According to r²SCAN+U, orthorhombic Mn₃Sr₄O₁₀ in Cmce (temperature: 300 K) has a κ_lat (a axis) of 2.6 W m⁻¹ K⁻¹, a κph ∥ b of 1.4 W m⁻¹ K⁻¹ and a lattice thermal conductivity κl in the c direction of 2.0 W m⁻¹ K⁻¹.
At the r²SCAN level, monoclinic Bi₂TeO₆ in P2₁/c (temperature: 600 K) shows a κL of 1.6 W m⁻¹ K⁻¹, a κ_lat without phonon-isotope scattering of 1.6 W m⁻¹ K⁻¹, a lattice thermal conductivity at a crystallite size of 100 nm of 1.4 W m⁻¹ K⁻¹, a lattice contribution to the thermal diffusivity of 0.66 mm²/s, a heat capacity at constant volume (Cv) of 2.37 MJ/(m³ K) and a Cv-weighted anharmonic phonon linewidth as % of frequency of 5.1.
According to r²SCAN, monoclinic Ti₂CuO₅ in C2/c (temperature: 600 K) has a κ_lat (a axis) of 3.0 W m⁻¹ K⁻¹, a κph ∥ b of 3.0 W m⁻¹ K⁻¹ and a lattice thermal conductivity κl in the c direction of 3.9 W m⁻¹ K⁻¹.
At the r²SCAN level, monoclinic InBiO₄ in P2/c (temperature: 600 K) shows a κ_lat (a axis) of 5.7 W m⁻¹ K⁻¹, a κph ∥ b of 4.3 W m⁻¹ K⁻¹ and a lattice thermal conductivity κl in the c direction of 6.0 W m⁻¹ K⁻¹.
According to r²SCAN, tetragonal ordered Ba₀.₈Ca₀.₂F₂ in I4/m (temperature: 300 K) has a κL of 2.2 W m⁻¹ K⁻¹, a κ_lat without phonon-isotope scattering of 2.2 W m⁻¹ K⁻¹, a lattice thermal conductivity at a crystallite size of 100 nm of 1.6 W m⁻¹ K⁻¹, a lattice contribution to the thermal diffusivity of 1.1 mm²/s, a heat capacity at constant volume (Cv) of 2.08 MJ/(m³ K) and a Cv-weighted anharmonic phonon linewidth as % of frequency of 4.8.
At the r²SCAN+rVV10 level, trigonal ScSiTe₃ in P-31m (temperature: 600 K) shows a κL of 2.4 W m⁻¹ K⁻¹, a κ_lat without phonon-isotope scattering of 2.4 W m⁻¹ K⁻¹, a lattice thermal conductivity at a crystallite size of 100 nm of 1.7 W m⁻¹ K⁻¹, a lattice contribution to the thermal diffusivity of 1.8 mm²/s, a heat capacity at constant volume (Cv) of 1.33 MJ/(m³ K) and a Cv-weighted anharmonic phonon linewidth as % of frequency of 2.7.
According to r²SCAN+U+rVV10, CsTi2Cl7 in P2/c (at 300 K) has a κ_lat (a axis) of 0.63 W m⁻¹ K⁻¹, a κph ∥ b of 1.2 W m⁻¹ K⁻¹ and a lattice thermal conductivity κl in the c direction of 1.1 W m⁻¹ K⁻¹.
At the r²SCAN level, monoclinic Sn₂TiCa₂O₈ in C2/m (temperature: 300 K) shows a κL of 7.1 W m⁻¹ K⁻¹, a κ_lat without phonon-isotope scattering of 7.2 W m⁻¹ K⁻¹, a lattice thermal conductivity at a crystallite size of 100 nm of 4.4 W m⁻¹ K⁻¹, a lattice contribution to the thermal diffusivity of 3.0 mm²/s, a heat capacity at constant volume (Cv) of 2.41 MJ/(m³ K) and a Cv-weighted anharmonic phonon linewidth as % of frequency of 2.3.
According to r²SCAN+rVV10, orthorhombic NbO₂I in Pnma (temperature: 300 K) has a κ_lat (a axis) of 1.2 W m⁻¹ K⁻¹, a κph ∥ b of 11 W m⁻¹ K⁻¹ and a lattice thermal conductivity κl in the c direction of 12 W m⁻¹ K⁻¹.
At the r²SCAN level, tetragonal Ba₄OF₆ in P4₂/nmc (temperature: 300 K) shows a κ_lat (a axis) of 4.3 W m⁻¹ K⁻¹, a κph ∥ b of 4.3 W m⁻¹ K⁻¹ and a lattice thermal conductivity κl in the c direction of 3.7 W m⁻¹ K⁻¹.
According to r²SCAN, tetragonal Al₂CO in I-42d (temperature: 300 K) has a κL of 41 W m⁻¹ K⁻¹, a κ_lat without phonon-isotope scattering of 41 W m⁻¹ K⁻¹, a lattice thermal conductivity at a crystallite size of 100 nm of 26 W m⁻¹ K⁻¹, a lattice contribution to the thermal diffusivity of 17 mm²/s, a heat capacity at constant volume (Cv) of 2.45 MJ/(m³ K) and a Cv-weighted anharmonic phonon linewidth as % of frequency of 0.63.
According to r²SCAN, CaMg2F6 in C2/m (at 300 K) has a κL of 5.3 W m⁻¹ K⁻¹, a κ_lat without phonon-isotope scattering of 5.3 W m⁻¹ K⁻¹, a lattice thermal conductivity at a crystallite size of 100 nm of 4.0 W m⁻¹ K⁻¹, a lattice contribution to the thermal diffusivity of 2.0 mm²/s, a heat capacity at constant volume (Cv) of 2.63 MJ/(m³ K) and a Cv-weighted anharmonic phonon linewidth as % of frequency of 3.5.
At the r²SCAN level, EuZrS3 in Pnma (at 600 K) shows a κL of 1.1 W m⁻¹ K⁻¹, a κ_lat without phonon-isotope scattering of 1.1 W m⁻¹ K⁻¹, a lattice thermal conductivity at a crystallite size of 100 nm of 0.99 W m⁻¹ K⁻¹, a lattice contribution to the thermal diffusivity of 0.63 mm²/s, a heat capacity at constant volume (Cv) of 1.77 MJ/(m³ K) and a Cv-weighted anharmonic phonon linewidth as % of frequency of 6.3.
At the r²SCAN level, K4PbO4 in P-1 (at 300 K) shows a κ_lat (a axis) of 1.3 W m⁻¹ K⁻¹, a κph ∥ b of 1.2 W m⁻¹ K⁻¹ and a lattice thermal conductivity κl in the c direction of 1.1 W m⁻¹ K⁻¹.
At the r²SCAN+rVV10 level, monoclinic GeSiSe₃ in C2/m (temperature: 600 K) shows a κL of 2.2 W m⁻¹ K⁻¹, a κ_lat without phonon-isotope scattering of 2.3 W m⁻¹ K⁻¹, a lattice thermal conductivity at a crystallite size of 100 nm of 1.9 W m⁻¹ K⁻¹, a lattice contribution to the thermal diffusivity of 1.4 mm²/s, a heat capacity at constant volume (Cv) of 1.61 MJ/(m³ K) and a Cv-weighted anharmonic phonon linewidth as % of frequency of 2.6.
At the r²SCAN+rVV10 level, monoclinic In₃RbS₅ in P2/m (temperature: 300 K) shows a κ_lat (a axis) of 0.52 W m⁻¹ K⁻¹, a κph ∥ b of 1.6 W m⁻¹ K⁻¹ and a lattice thermal conductivity κl in the c direction of 0.46 W m⁻¹ K⁻¹.
At the r²SCAN level, Li2SrSnS4 in I-42m (at 600 K) shows a κ_lat (a axis) of 1.4 W m⁻¹ K⁻¹, a κph ∥ b of 1.4 W m⁻¹ K⁻¹ and a lattice thermal conductivity κl in the c direction of 0.98 W m⁻¹ K⁻¹.
At the r²SCAN level, rhombohedral SnAg₄P₁₀ in R3m (temperature: 300 K) (remark: metallic, and in good metals electrons carry most of the heat; the lattice part leaves out scattering by electrons, so may be too high) shows a κ_lat (a axis) of 2.2 W m⁻¹ K⁻¹, a κph ∥ b of 2.2 W m⁻¹ K⁻¹ and a lattice thermal conductivity κl in the c direction of 2.9 W m⁻¹ K⁻¹.
According to r²SCAN+rVV10, orthorhombic Ba₃SeS₂ in Immm (temperature: 300 K) has a κ_lat (a axis) of 5.2 W m⁻¹ K⁻¹, a κph ∥ b of 5.5 W m⁻¹ K⁻¹ and a lattice thermal conductivity κl in the c direction of 5.0 W m⁻¹ K⁻¹.
According to r²SCAN+rVV10, monoclinic SnBaS₂ in Pm (temperature: 300 K) has a κL of 2.8 W m⁻¹ K⁻¹, a κ_lat without phonon-isotope scattering of 2.8 W m⁻¹ K⁻¹, a lattice thermal conductivity at a crystallite size of 100 nm of 2.1 W m⁻¹ K⁻¹, a lattice contribution to the thermal diffusivity of 2.0 mm²/s, a heat capacity at constant volume (Cv) of 1.41 MJ/(m³ K) and a Cv-weighted anharmonic phonon linewidth as % of frequency of 2.6.
At the r²SCAN+U level, Ba2MnTiO6 in R-3m (at 600 K) shows a κ_lat (a axis) of 2.9 W m⁻¹ K⁻¹, a κph ∥ b of 2.9 W m⁻¹ K⁻¹ and a lattice thermal conductivity κl in the c direction of 3.4 W m⁻¹ K⁻¹.
At the r²SCAN+rVV10 level, orthorhombic GaBiSr₂Se₅ in Cmc2₁ (temperature: 300 K) shows a κL of 1.3 W m⁻¹ K⁻¹, a κ_lat without phonon-isotope scattering of 1.3 W m⁻¹ K⁻¹, a lattice thermal conductivity at a crystallite size of 100 nm of 1.1 W m⁻¹ K⁻¹, a lattice contribution to the thermal diffusivity of 0.90 mm²/s, a heat capacity at constant volume (Cv) of 1.47 MJ/(m³ K) and a Cv-weighted anharmonic phonon linewidth as % of frequency of 2.1.
At the r²SCAN+rVV10 level, triclinic Be₂(BO₃)(OH)·H₂O in P1 (temperature: 300 K) shows a κL of 9.6 W m⁻¹ K⁻¹, a κ_lat without phonon-isotope scattering of 9.7 W m⁻¹ K⁻¹, a lattice thermal conductivity at a crystallite size of 100 nm of 7.3 W m⁻¹ K⁻¹, a lattice contribution to the thermal diffusivity of 4.2 mm²/s, a heat capacity at constant volume (Cv) of 2.30 MJ/(m³ K) and a Cv-weighted anharmonic phonon linewidth as % of frequency of 2.0.
At the r²SCAN+rVV10 level, monoclinic Ba₂SiSe₂S₂ in P2₁/m (temperature: 300 K) shows a κ_lat (a axis) of 0.45 W m⁻¹ K⁻¹, a κph ∥ b of 0.53 W m⁻¹ K⁻¹ and a lattice thermal conductivity κl in the c direction of 0.56 W m⁻¹ K⁻¹.
At the r²SCAN level, Li2ZnGeO4 in Pc (at 300 K) shows a κ_lat (a axis) of 15 W m⁻¹ K⁻¹, a κph ∥ b of 13 W m⁻¹ K⁻¹ and a lattice thermal conductivity κl in the c direction of 13 W m⁻¹ K⁻¹.
According to r²SCAN, tetragonal AlNaO₂ in P4₁2₁2 (temperature: 300 K) has a κ_lat (a axis) of 4.1 W m⁻¹ K⁻¹, a κph ∥ b of 4.1 W m⁻¹ K⁻¹ and a lattice thermal conductivity κl in the c direction of 6.7 W m⁻¹ K⁻¹.
According to r²SCAN+U, monoclinic FeCa₂SbO₆ in P2₁/c (temperature: 600 K) has a κ_lat (a axis) of 3.3 W m⁻¹ K⁻¹, a κph ∥ b of 3.2 W m⁻¹ K⁻¹ and a lattice thermal conductivity κl in the c direction of 3.4 W m⁻¹ K⁻¹.
At the r²SCAN+U level, orthorhombic SnMn₂PbO₈ in Cmmm (temperature: 600 K) shows a κ_lat (a axis) of 8.2 W m⁻¹ K⁻¹, a κph ∥ b of 5.8 W m⁻¹ K⁻¹ and a lattice thermal conductivity κl in the c direction of 12 W m⁻¹ K⁻¹.
At the r²SCAN+rVV10 level, rhombohedral InS in R3m (temperature: 600 K) shows a κL of 4.8 W m⁻¹ K⁻¹, a κ_lat without phonon-isotope scattering of 4.8 W m⁻¹ K⁻¹, a lattice thermal conductivity at a crystallite size of 100 nm of 3.2 W m⁻¹ K⁻¹, a lattice contribution to the thermal diffusivity of 3.1 mm²/s, a heat capacity at constant volume (Cv) of 1.54 MJ/(m³ K) and a Cv-weighted anharmonic phonon linewidth as % of frequency of 1.8.
According to r²SCAN, tetragonal AlNb₂ in P4₂/mnm (temperature: 600 K) (remark: metallic, and in good metals electrons carry most of the heat; the lattice part leaves out scattering by electrons, so may be too high) has a κL of 8.5 W m⁻¹ K⁻¹, a κ_lat without phonon-isotope scattering of 8.5 W m⁻¹ K⁻¹, a lattice thermal conductivity at a crystallite size of 100 nm of 5.5 W m⁻¹ K⁻¹, a lattice contribution to the thermal diffusivity of 3.6 mm²/s, a heat capacity at constant volume (Cv) of 2.37 MJ/(m³ K) and a Cv-weighted anharmonic phonon linewidth as % of frequency of 1.5.
At the r²SCAN level, monoclinic MnP₄ in Cc (temperature: 600 K) shows a κL of 19 W m⁻¹ K⁻¹, a κ_lat without phonon-isotope scattering of 19 W m⁻¹ K⁻¹, a lattice thermal conductivity at a crystallite size of 100 nm of 12 W m⁻¹ K⁻¹, a lattice contribution to the thermal diffusivity of 7.1 mm²/s, a heat capacity at constant volume (Cv) of 2.69 MJ/(m³ K) and a Cv-weighted anharmonic phonon linewidth as % of frequency of 0.46.
According to r²SCAN, monoclinic GaScO₃ in C2/c (temperature: 300 K) has a κL of 15 W m⁻¹ K⁻¹, a κ_lat without phonon-isotope scattering of 15 W m⁻¹ K⁻¹, a lattice thermal conductivity at a crystallite size of 100 nm of 7.8 W m⁻¹ K⁻¹, a lattice contribution to the thermal diffusivity of 5.7 mm²/s, a heat capacity at constant volume (Cv) of 2.63 MJ/(m³ K) and a Cv-weighted anharmonic phonon linewidth as % of frequency of 1.1.